We ran AMSET without the carriers' screening of phonons (r²SCAN's bands fitted to HSE06's, with spin-orbit coupling) on As$_2$S$_3$ (Pnma, orthorhombic) and found that its mobility with 10¹⁹ electrons per cm³ at 600 K by AMSET is 16 cm²/(V s). We ran AMSET without the carriers' screening of phonons (r²SCAN's bands fitted to HSE06's, with spin-orbit coupling) on SnSe (tin selenide) (Pnma, orthorhombic) and found that its mobility with 10¹⁹ electrons per cm³ at 600 K by AMSET is 121 cm²/(V s). When chalcopyrite GaAgSe$_2$ (I$\bar{4}$2d, tetragonal) is calculated with AMSET without the carriers' screening of phonons (r²SCAN's bands fitted to HSE06's, with spin-orbit coupling), the mobility with 10¹⁹ electrons per cm³ at 600 K by AMSET is 153 cm²/(V s). When Sn$_2$Sb$_2$Te$_5$ (P$\bar{3}$m1, trigonal) is calculated with AMSET without the carriers' screening of phonons (r²SCAN's bands fitted to HSE06's, with spin-orbit coupling), the mobility with 10¹⁹ electrons per cm³ at 600 K by AMSET is 47 cm²/(V s).